DFT results

- monoclinic hafnium oxide, Ir_{Hf} defect, charge +2, spin 3/2, about C1 symmetry: r2SCAN on HSE06 geometries (remark: the ground state is unsure) net spin magnetization summed over all Hf sites 0.03 electrons, net spin magnetization summed over all Ir sites 1.54 electrons, net spin magnetization summed over all O sites 1.43 electrons